{"formula": "Ti₄Cu", "sg": "I4/m", "xc": "HSE06 hybrid DFT", "calculated band gap [eV]": 0.00}